Computed values

Gd<sub>2</sub>O<sub>6</sub>Ru (space group C2/c, monoclinic); r2SCAN meta-GGA; E<sub>hull</sub>: 15 meV per atom; cohesive energy: 6.04 eV per atom; volumetric mass density: 7.18 g/cm^3
B<sub>2</sub>S<sub>4</sub>Sr (120) (space group P2<sub>1</sub>/c, monoclinic), terminated by 2 S over SrS; r2SCAN meta-GGA; Δz of surface S (positive away from the slab center): 0.07 angstrom
B<sub>2</sub>Ir<sub>3</sub> (001) (space group Imma, orthorhombic), terminated by 2 Ir over B; r2SCAN meta-GGA; azimuthally averaged tensile surface stress: 1.5 N/m
α-KMo<sub>2</sub>O<sub>13</sub>P<sub>3</sub> (11-1), terminated by half a layer of K over O, from the bulk band edges; HSE06 hybrid DFT; VBM depth below vacuum: 5.9 eV
Ga<sub>2</sub>SrTe<sub>4</sub> (010) (space group Cccm, orthorhombic), terminated by half a layer of Sr over Te, from the bulk band edges; r²SCAN+rVV10; VBM depth below vacuum: 4.1 eV
Sc<sub>2</sub>Se<sub>3</sub> (space group Fddd, orthorhombic), hydrogen at an interstitial site, Δμ at the growth limit of lowest defect ΔH<sub>f</sub>; r²SCAN with HSE06 band edges; defect formation energy of the +1 charge state for E<sub>F</sub> at the valence band edge: 0.69 eV; defect formation energy of the -1 charge state for E<sub>F</sub> at the valence band edge: 3.07 eV
O<sub>3</sub>PdS (space group P2<sub>1</sub>/m, monoclinic); r²SCAN+rVV10; ΔE<sub>f</sub>: -0.9 eV per atom
Br<sub>2</sub>Cd (space group R-3m, rhombohedral); r²SCAN+rVV10; layer strain upon isolation from the bulk: 0.0 %; layer-to-layer distance in the crystal: 6.29 angstrom; closest atomic contact between neighboring layers: 3.91 angstrom
CsUO2(SeO3)Cl (space group P21/c), (010) surface, ending in half a plane of Cs over O, Cl, 2 O, USe, O, O, O, O, USe, 2 O, Cl, O, 2 Cs and O; r2SCAN meta-GGA; Δz of surface Cs (positive away from the slab center): -0.59 angstrom
In<sub>3</sub>Rh<sub>3</sub>Zn (11-20) (space group R-3m, rhombohedral), terminated by Rh<sub>2</sub>In<sub>2</sub> over RhZnIn; r2SCAN meta-GGA; work function Φ: 4.5 eV
BS<sub>2</sub> (space group P2<sub>1</sub>/c, monoclinic), fluorine incorporated on the sulfur sublattice, 4e site (0.39, 0.74, 0.78); r²SCAN+rVV10 with HSE06 band edges; zero-phonon line energy E<sub>ZPL</sub> for capture of a hole by the defect with charge -1: 1.79 eV; Franck–Condon relaxation energy on hole trapping by the -1 charge state: 0.37 eV; mean phonon energy ħω for hole capture at q = -1: 53 meV; classical activation barrier to radiationless hole capture at a centre of charge -1: 1.37 eV; emission maximum assuming radiative hole capture by a center of charge -1: 1.42 eV; 300 K emission peak width (FWHM) for capture of a VBM hole by the -1 charge state: 0.37 eV
O<sub>2</sub>Zr (space group P4<sub>2</sub>/nmc, tetragonal), iridium incorporated on the zirconium sublattice; DD-RSH-CAM; zero-phonon line energy E<sub>ZPL</sub> for capture of a hole by the defect with charge -1: 3.63 eV; Franck–Condon relaxation energy on hole trapping by the -1 charge state: 0.93 eV; mean phonon energy ħω for hole capture at q = -1: 78 meV; classical activation barrier to radiationless hole capture at a centre of charge -1: 1.95 eV; emission maximum assuming radiative hole capture by a center of charge -1: 2.70 eV; 300 K emission peak width (FWHM) for capture of a VBM hole by the -1 charge state: 0.67 eV
I<sub>3</sub>NdO<sub>9</sub> (space group P2<sub>1</sub>/c, monoclinic), europium incorporated on the neodymium sublattice; r²SCAN with HSE06 band edges (remark: 4f levels left out); (0/−) acceptor level above the valence band: 3.21 eV; (0/−) acceptor level below the conduction band: 1.70 eV
AuGa<sub>2</sub> (111) (space group Fm-3m, cubic), terminated by Ga over Au; r2SCAN meta-GGA; azimuthally averaged tensile surface stress: 0.7 N/m
alpha-As<sub>2</sub>BaZn<sub>2</sub> (space group Pnma, orthorhombic), oxygen incorporated on the arsenic sublattice, growth environment most conducive to this defect, lattice site 4c (0.35, 0.25, 0.04); r²SCAN with HSE06 band edges; E<sub>form</sub> (E<sub>F</sub> at midgap): 1.53 eV
Ag2MgSiSe3S (space group Cm), (001) surface, ending in half a plane of Ag over 2 Se, from the bulk band edges; r2SCAN meta-GGA; electron affinity χ: 3.7 eV
Mg2VN3 (space group Cmc21), interstitial H, in the growth that favours it most; r²SCAN with HSE06 band edges; defect formation energy of the +1 charge state for E<sub>F</sub> at the valence band edge: -0.71 eV; defect formation energy of the 0 charge state for E<sub>F</sub> at the valence band edge: 1.73 eV; defect formation energy of the -1 charge state for E<sub>F</sub> at the valence band edge: 4.78 eV
HgS<sub>3</sub>Zn<sub>2</sub> (space group Fdd2, orthorhombic), native sulfur interstitial; r²SCAN with HSE06 band edges; (2+/+) double donor level above the valence band: 0.26 eV; (2+/+) double donor level below the conduction band: 1.85 eV; (+/0) donor level above the valence band: 0.59 eV; (+/0) donor level below the conduction band: 1.51 eV
AgAlMg<sub>2</sub>Se<sub>4</sub> (space group I-42m, tetragonal), magnesium vacancy, Δμ at the growth limit of lowest defect ΔH<sub>f</sub>; r²SCAN+rVV10 with HSE06 band edges (remark: further charges may be stable); E<sub>form</sub> (E<sub>F</sub> at midgap): 1.34 eV
Zn3SeS2 (space group Cc), S vacancy, site 4a at 0.39 0.25 0.63, in the growth that favours it most; r²SCAN with HSE06 band edges (remark: further charges may be stable); defect formation energy of the +2 charge state for E<sub>F</sub> at the valence band edge: -0.82 eV; defect formation energy of the +1 charge state for E<sub>F</sub> at the valence band edge: 1.10 eV; defect formation energy of the 0 charge state for E<sub>F</sub> at the valence band edge: 2.23 eV; defect formation energy of the -1 charge state for E<sub>F</sub> at the valence band edge: 4.75 eV; defect formation energy of the -2 charge state for E<sub>F</sub> at the valence band edge: 7.27 eV; defect formation energy of the -3 charge state for E<sub>F</sub> at the valence band edge: 11.23 eV
CuFSrTe (space group P4/nmm, tetragonal), lithium incorporated on the strontium sublattice, Δμ at the growth limit of lowest defect ΔH<sub>f</sub>; r²SCAN with HSE06 band edges; defect formation energy of the 0 charge state for E<sub>F</sub> at the valence band edge: 0.93 eV; defect formation energy of the -1 charge state for E<sub>F</sub> at the valence band edge: 1.01 eV
B2 CoZr (110) (space group Pm-3m, cubic), terminated by CoZr over CoZr; r2SCAN meta-GGA; work function Φ: 3.9 eV
L12 Fe<sub>3</sub>Ga (110), terminated by FeGa over 2 Fe and, on the other side, terminated by 2 Fe over FeGa; r2SCAN meta-GGA; γ<sub>avg</sub>: 2.30 J/m2; average isotropic surface stress (positive = tensile): 1.4 N/m
chalcopyrite As<sub>2</sub>BeSn (110) (space group I-42d, tetragonal), terminated by As over BeSn, from the bulk band edges; HSE06 hybrid DFT; VBM depth below vacuum: 5.3 eV